Simulation summary

With PET-OMat-S (machine-learned potential), we obtain for intermetallic Fe2PtPdNi8 (P2/m) (+3% equibiaxial strain in (001)) an energy relative to the unstrained cell of 20.91 meV/atom and a mean in-plane stress, positive in tension of 9.236 GPa. Calculations on AgInSSe (P3m1) with PBE+D3(BJ) yield a formation energy of -0.3 eV per atom.